DFT results

r2SCAN ΔSCF on r2SCAN+rVV10 geometries gives a surface O atom (bonded to H and Si, and to Zr of the adsorbate; 0.1 Å above the adsorbate-free surface's top heavy atom; one of 2 alike) beside intact adsorbed ZrF4 on α-cristobalite SiO2 (101) with silanol number α_OH = 4.9 nm⁻² (single silanols) (coverage = 0.61/nm2) (remark: its lab check passed, but had no case like this) a core-level O 1s binding energy (from the vacuum level of the adsorbate-free surface, calibrated to one measured line) of 539.64 eV, a core-level O 1s binding-energy shift (relative to the substrate's own line) of 1.67 eV, an initial-state part of the O 1s shift (relative to the substrate's own line) of 1.16 eV and a final-state (screening) part of the O 1s shift (relative to the substrate's own line) of 0.51 eV.